Computed values

1. zincite (zinc monoxide), defect pair of a substitutional N impurity at the O site and a substitutional Na impurity at the Zn site, charge +2, spin 1, about C1 symmetry, nucleus: Zn with 3 O at 1.93 Å and 1 N at 2.08 Å, 2.08 Å from the atom with the most spin: r2SCAN on HSE06 geometries quadrupole coupling eQVzz/h of ⁶⁷Zn 30.8 MHz, net spin on the atom (in its Voronoi cell) 0.056 electrons